Computed values

crystal & symmetry & system & method & remark & result \\
\hline
isolated Sc atom on substrate-free 1H-WS2 single layer with two side-by-side through-thickness S divacancies & - & where the atom settles on the sheet & r2SCAN+rVV10 & - & Bader partial charge of scandium 1.48 e; Hirshfeld spin moment of Sc 0.10 μ_B; total spin moment M_tot 1 μ_B; distance of closest approach between Sc and S atoms 2.59 angstrom; distance of closest approach between Sc and W atoms 2.62 angstrom \\
gas-phase abstraction Rh(cod)Cp + CH3 → Rh(cyclo[CH2CH2CHCHCH2CHCHCH])Cp + CH4 & - & cod: 1,5-cyclooctadiene & r2SCAN-D4//ωB97X-D3(BJ) & the same calculation in ωB97M-V missed its lab check on activation energies & activation enthalpy at 298 K relative to the separated reactants on the doublet surface 15.5 kJ mol⁻¹ \\
gaseous [Hf(OiPr)4]2 & - & - & PBE0-D3(BJ) & - & dipole moment μ 0.52 D; E_HOMO -7.18 eV; computed ε_LUMO − ε_HOMO 6.93 eV; vibrational zero-point energy 2062.9 kJ mol⁻¹; S°(298 K) 1160 J/(mol K); wavenumber of the strongest IR-active mode in the harmonic approximation 1240 cm⁻¹ \\
ZnF2(110) slab & - & reaction ZnH* + F* + H2(g) → ZnH2* + HF(g) at a top Zn atom (originally bonded to 5 F), 1.65 nm^2 surface supercell & rev-vdW-DF2//r2SCAN+rVV10 & not checked against measurements; a state may be metastable & ligand-uptake reaction energy 1.24 eV \\
β-Si3N4(0001) surface bearing 6.0 NH2 and 6.0 NH per nm², with adsorbed HCOOH & - & undissociated, 0.67 molecules/nm² & ωB97M-V//r2SCAN+rVV10 & not checked against measurements & binding energy to the surface (negative if bound) -0.65 eV \\
gas-phase dissociative ionization e⁻ + TiCl3(NHMe) → TiCl2(NHMe)⁺ + Cl + 2 e⁻ & - & - & ωB97M-V//ωB97X-D3(BJ) & not checked against measurements & minimum energy thermochemically required for the reaction at 0 K 11.86 eV \\
bismuth on the boron site in freestanding monolayer h-BN & - & - & rev-vdW-DF2 & such values missed their lab check & acceptor ionization energy (0/1-) 4.37 eV; Fermi-level position of the 0/-1 charge-state transition, with the vacuum level as zero -1.60 eV \\
zinc blende ZnO with Li on 8.33% of the cation sites and In on 8.33% of the cation sites & - & stress-free, one quasi-random Zn40Li4In4O48 cell & r2SCAN+rVV10 & - & Zn effective coordination number 4.0; d_mean(Zn), bond length 1.965 angstrom; In effective coordination number 4.0; d_mean(In), bond length 2.058 angstrom; Li effective coordination number 3.9; d_mean(Li), bond length 1.961 angstrom \\
(001) rs-MgO/rs-CaO SL & - & 2 and 2 cation planes in turn, stress-free, space group P4/nmm, pseudocubic axes a ≤ b, single domain at 0 K and fixed strain & LDA & not checked against measurements; r2SCAN+rVV10 misses the rise in permittivity seen in real (Be,Mg)O films & orientationally averaged static dielectric constant 25.2; static ε_r normal to the layers 11.0; static κ along the a axis 32.3; static κ along the b axis 32.3; c-axis static dielectric constant 11.0 \\
the gas-phase reaction Ti(NiPr2)4 → Ti(NiPr2)3 + NiPr2 & - & - & a collision-limit estimate on r2SCAN-D4//PBE0-D3(BJ) & not checked against measurements & log10 of an upper bound on the high-pressure rate constant in s⁻¹ at 200 °C -2.3; log10 of an upper bound on the high-pressure rate constant in s⁻¹ at 300 °C 2.0; log10 of an upper bound on the high-pressure rate constant in s⁻¹ at 400 °C 5.1 \\
gaseous tfac⁻ & - & singlet, anion of: the neutral radical of the trifluoroacetylacetonato ligand & ωB97X-D3(BJ) & - & shortest distance between bonded carbon and hydrogen atoms 1.091 angstrom; longest bonded C–H distance 1.101 angstrom; shortest carbon–carbon bond length 1.400 angstrom; length of the longest carbon–carbon bond 1.559 angstrom; distance between bonded carbon and oxygen atoms 1.242 angstrom; distance between bonded carbon and fluorine atoms 1.356 angstrom \\
α-Al2O3 & R-3c & C on Al's site next to interstitial H, charge +1, spin 1/2, about C1 symmetry, nucleus: O with 1 C at 1.40 Å and 1 Al at 1.99 Å, 1.4 Å from the atom with the most spin & r2SCAN on HSE06 geometries & this charge is never the stable one; in a test radical the isotropic part was over 25% off the all-electron value & Fermi contact hyperfine coupling a_iso of ¹⁷O -25.2 MHz; anisotropic part b of the ¹⁷O hyperfine interaction (A∥ = a_iso + 2b) -12.7 MHz \\
O3≡Si• dangling bond near the SiO2/Si0.5Ge0.5(001) interface, with the Si0.5Ge0.5 pseudomorphically strained to Si & - & 3.6 Å into the amorphous SiO2 from interface 2, total charge 0, reaction: Si• + HF → Si-F + H & LC-ωPBE & one path at one site in one model; the released atom ends up bonded, not free; not checked against measurements & energy barrier from the initial state to the transition state 1.09 eV \\
ZnSe (zinc selenide) & - & Sn_Zn, q = +2 & r2SCAN & - & off-centre shift of tin relative to the lattice site 0.00 angstrom \\
amorphous ZrO2 film on amorphous Al2O3 & - & O atom (bonded to 3 Al at 1.78 to 1.84 Å; 3.4 Å from the defect's centre; 4.6 Å into the amorphous Al2O3 from the interface) at an O vacancy (charge +2; 5.2 Å into the amorphous Al2O3 from the interface) in a stack & r2SCAN ΔSCF on HSE06 geometries & atoms' shifts narrowly missed their lab check; one small model of the interface; includes a wider rearrangement of the stack; includes this model's interface dipole & core-level shift (CLS) of O 1s from its mean binding energy inside the pristine (defect-free) amorphous ZrO2 2.12 eV \\
gas-phase reaction [MnBr2]2 → 2 MnBr2 & - & - & a collision-limit estimate on ωB97M(2)//PBE0-D3(BJ) & not checked against measurements; a ground state's spin is unsure & log10 of an upper bound on the high-pressure rate constant in s⁻¹ at 200 °C 1.9; log10 of an upper bound on the high-pressure rate constant in s⁻¹ at 300 °C 4.7; log10 of an upper bound on the high-pressure rate constant in s⁻¹ at 400 °C 6.7 \\
gaseous chlorotrimethylsilane (SiMe3Cl) & - & Cl atom (bonded to Si), isolated gas-phase molecule & HSE06 ΔSCF on r2SCAN+rVV10 geometries & - & binding energy E_b of the chlorine 2p3/2 level with respect to the vacuum level on a scale anchored to one measured peak 205.30 eV; Cl 2p3/2 XPS chemical shift referenced to the Cl atom bonded to H in the free HCl molecule -2.09 eV \\
anatase-type TiO2 containing 1 oxygen vacancy and 2 Ti-site Sc for every 12 formula units & - & lowest-energy configuration found, zero stress, space group P1, axes of the ideal anatase cell with a ≤ b & PBEsol & the same calculation in r2SCAN+rVV10 missed its lab check; the cell is polar, so this may be a frozen ferroelectric's response & frequency of the a-polarised soft phonon 153 cm⁻¹; soft-mode frequency ω_s in the b direction 81 cm⁻¹; soft-mode wavenumber along c 339 cm⁻¹; soft-mode share of the a-axis lattice permittivity 0.12; soft-mode fraction of the ionic dielectric tensor component ε_ion,bb 0.12; fractional soft-mode contribution to ε_ion along c 0.15 \\
InGaZnO4 (indium gallium zinc oxide) & P2/m & Zn_Ga–Zn_Ga pair, row-ordered Ga/Zn, charge state +1, S = 3/2, approximate Cs symmetry & PBEsol on HSE06 geometries & a mean over unlike nuclei or directions & total net spin on gallium atoms -0.01 electrons; total net spin on indium atoms -0.01 electrons; total net spin on oxygen atoms 2.64 electrons; total net spin on zinc atoms 0.38 electrons \\
the reaction CH2CO* → CHCO* + H* on W(110) & - & - & rev-vdW-DF2 & - & breaking C-H bond distance at the TS 1.42 angstrom; imaginary frequency of the transition state (magnitude, rigid slab) 693 cm⁻¹; transition-state net Bader charge of the adsorbate -1.46 e; zero-point vibrational energy correction to the forward reaction barrier -0.15 eV \\
an isolated pair of neutral Li and Rh atoms & - & lowest electronic state found & scalar-relativistic r2SCAN & - & HOMO energy at 0.35 Å -5.52 eV; HOMO energy at 0.4 Å -5.63 eV; HOMO energy at 0.45 Å -5.78 eV; HOMO energy at 0.5 Å -5.92 eV; HOMO energy at 0.6 Å -6.13 eV; HOMO energy at 0.7 Å -5.95 eV \\
NbB2 (niobium boride) & P6/mmm & Ru_i & r2SCAN & not checked against measurements; the ideal crystal is unstable in this method; it pushes an atom of B off its site & heat of solution of Ru from bulk ruthenium 6.55 eV \\
gaseous Ru(dmbd)(CO)3 & - & 10 Pa in 100 Pa of N2, dmbd: 2,3-dimethylbutadiene & unimolecular rate theory on r2SCAN-D4//PBE0-D3(BJ) & the same calculation in ωB97M-V missed its lab check on main-group rates & log10(k_max / s⁻¹) for total one-step unimolecular decomposition at 100 °C, with k_max an upper bound -7.4; log10(k_max / s⁻¹) for total one-step unimolecular decomposition at 200 °C, with k_max an upper bound -1.9; log10(k_max / s⁻¹) for total one-step unimolecular decomposition at 300 °C, with k_max an upper bound 1.7; log10(k_max / s⁻¹) for total one-step unimolecular decomposition at 400 °C, with k_max an upper bound 4.2; temperature at which the maximum estimate of the total one-step unimolecular dissociation rate reaches 0.01 s⁻¹ 200 °C \\
gaseous VI2 & - & name: vanadium diiodide & binary-encounter-Bethe (BEB) theory on Hartree-Fock orbitals with an ωB97M-V threshold & not checked against measurements; its ionization threshold is unsure; Hartree-Fock's electronic state may differ from DFT's & total cross section for ionization by electron impact at 10 eV 0.657 Å²; total cross section for ionization by electron impact at 12 eV 2.68 Å²; total cross section for ionization by electron impact at 15 eV 5.84 Å²; total cross section for ionization by electron impact at 20 eV 9.61 Å²; total cross section for ionization by electron impact at 30 eV 13.4 Å²; total cross section for ionization by electron impact at 50 eV 15.1 Å² \\
H-transfer step from adsorbed CH2C(CH)CH2 to the Mo(111) surface, CH2C(CH)CH2* → CH2C(C)CH2* + H* & - & - & harmonic transition-state theory on RPBE//rev-vdW-DF2 & - & 200 °C forward rate constant, log10(k/s⁻¹) 9.4; 300 °C forward rate constant, log10(k/s⁻¹) 10.0; 400 °C forward rate constant, log10(k/s⁻¹) 10.5; base-10 logarithm of the per-site reverse rate constant in s⁻¹ at 300 °C and unit coverages 5.4 \\
Mg and Si co-doped wurtzite GaN (16.7% and 16.7% of cation sites, respectively) & - & unstressed, disorder represented by a single Ga32Mg8Si8N48 quasirandom cell & r2SCAN & not checked against measurements & unit-cell dimension a 3.171 angstrom; unit-cell edge c 5.135 angstrom \\
substitutional chlorine impurity (Cl_O) in amorphous In-Ga-Zn-O of composition In:Ga:Zn = 1:3:2 & - & site: O, original bonds: O–Ga 1.84 Å, O–Ga 1.85 Å, O–Zn 1.99 Å & HSE06 (relaxed in HSE06) & a learned potential made the glass; not checked against measurements; one site in one model & O vacancy filling energy relative to ½Cl2 (q = 0 empty, q = +1 filled, E_F at the CBM, negative if exothermic) -1.19 eV; O vacancy filling energy relative to ½Cl2 (q = +2 empty, q = +1 filled, E_F at the CBM, negative if exothermic) -2.24 eV \\
gas-phase protolysis RhCp(CO)2 + HCl → RhCl(CO)2 + CpH & - & - & PW6B95-D3(BJ) on a saddle from the learned potential OrbMol-v2 & not checked against measurements; DFT didn't confirm this saddle & electronic energy change from the separated reactants to the transition structure on the singlet potential energy surface 85.3 kJ mol⁻¹ \\
low-cristobalite SiO2 (101) facet terminated by single silanols at 4.9/nm² & - & surface O atom (bonded to H and Si, and to Hf of the adsorbate; level with the adsorbate-free surface's top heavy atom) beside the adsorbed product of the step O-HfCl3* + N2H4 → O-HfCl2(NHNH2)* + HCl (earlier: HfCl4 binds at O-H and loses Cl as HCl), adsorbed at an areal density of 0.61/nm² & PBEsol ΔSCF on r2SCAN+rVV10 geometries & its lab check passed, but had no case like this; the product may have lower forms & O 1s XPS peak position on a binding-energy scale zeroed at the adsorbate-free surface's vacuum level and calibrated with one measured line 539.27 eV; ΔBE(O 1s) vs. the substrate peak 1.33 eV \\
gas-phase reaction HCl + SiF(OSiH3)3 → HF + SiCl(OSiH3)3 & - & second reactant: a molecular model of a fluoride; surface modeled: silica & r2SCAN-D4//ωB97X-D3(BJ) & not checked against measurements & ΔH of reaction at 298 K 54.3 kJ mol⁻¹ \\
vacancy-compensated Ca-doped Pca2₁ HfO2, Ca on 3.12% of cation sites and vacancies on 1.56% of O sites & - & (111) growth plane, -3% biaxial strain, disorder represented by a single quasi-random Hf31CaO63 supercell & PBEsol & not checked against measurements & computed bandgap energy (counting any defect levels) 3.7 eV \\
Cl on O's site in amorphous In-Zn oxide (In:Zn = 1:3) & - & - & HSE06 (relaxed in HSE06) & a learned potential made the glass; not checked against measurements & standard deviation σ of the site-resolved reaction energies for filling oxygen vacancies of charge 0 from ½Cl2 to give defects of charge +1 with the Fermi level at the bottom of the conduction band 0.63 eV; standard deviation σ of the site-resolved reaction energies for filling oxygen vacancies of charge +2 from ½Cl2 to give defects of charge +1 with the Fermi level at the bottom of the conduction band 0.73 eV \\